{"formula": "Lu₂BaO₄", "sg": "Fd3̄m, No. 227", "xc": "r²SCAN", "remark": "without LO-TO splitting", "maximum zone-center phonon frequency (no LO-TO splitting) [cm^-1]": 593}
{"formula": "Sb2Se2S", "sg": "R-3m", "xc": "r2SCAN+rVV10", "mean phonon frequency [cm^-1]": 119, "Debye characteristic temperature from the first moment of the phonon spectrum [K]": 228, "largest phonon band gap [cm^-1]": 17, "ZPVE [meV/atom]": 22.1, "c_v at 298 K [J/g·K]": 0.279}
{"formula": "NbLiO₂", "sg": "P6₃/mmc, No. 194", "case": "for T = 300 K", "xc": "r²SCAN", "median phonon mean free path for heat conduction [nm]": 22, "median group velocity v_g of the heat carriers [km s⁻¹]": 4.4, "median relaxation time of heat-carrying phonons [ps]": 5.0}
{"formula": "NbBiBaO₆", "sg": "P3̄1c, No. 163", "case": "electrons as charge carriers", "xc": "HSE06 with spin–orbit coupling", "maximum S²σ/τ at 300 K [×10¹⁰ W/(m K² s)]": 9.2, "maximum S²σ/τ at 600 K [×10¹⁰ W/(m K² s)]": 18, "maximum S²σ/τ at 900 K [×10¹⁰ W/(m K² s)]": 26}
{"formula": "dolomite-type BaSnB₂O₆", "case": "for T = 300 K", "xc": "r²SCAN", "lattice thermal conductivity along the a axis within a single 100 nm grain [W/(m·K)]": 3.7, "lattice thermal conductivity along the b axis within a single 100 nm grain [W/(m·K)]": 3.7, "intragrain lattice thermal conductivity along c for a grain size of 100 nm [W/(m·K)]": 1.8}
{"formula": "Sb2SeS2", "sg": "C2/m", "case": "electrons", "xc": "r2SCAN with spin–orbit coupling", "remark": "The undoped crystal's own electrons and holes change the coefficient by 10 μV/K or more up to 10¹⁸ per cm³ at 900 K, and the second set's often at heavier doping and lower temperature too. Those values hang on the gap, and on giving electrons and holes the same relaxation time. r2SCAN usually makes a gap too narrow. HSE06 gives these bands a gap of 1.36 eV", "S at carrier concentration 1e+18 cm⁻³ and T = 900 K [μV K⁻¹]": -595, "S at carrier concentration 1e+19 cm⁻³ and T = 900 K [μV K⁻¹]": -432, "S at carrier concentration 1e+20 cm⁻³ and T = 900 K [μV K⁻¹]": -238, "S at carrier concentration 1e+21 cm⁻³ and T = 900 K [μV K⁻¹]": -69}
{"formula": "Ti₄Ni₁₅O₂₄", "sg": "P3̄m1, No. 164", "xc": "r2SCAN+U", "linear strain along a (%) per 1% increase in volume": 0.33, "linear strain along c (%) per 1% increase in volume": 0.34}
{"formula": "MoTaC", "sg": "P4/nmm, No. 129", "xc": "r²SCAN", "electron-phonon coupling strength": 1.17, "Σλ_ν/λ for the three lowest phonon branches (ν = 1–3) [%]": 49, "superconducting T_c [K]": 16, "anisotropic superconducting transition temperature [K]": 18, "critical temperature T_c estimated with McMillan's equation [K]": 17, "T_c^AD [K]": 18}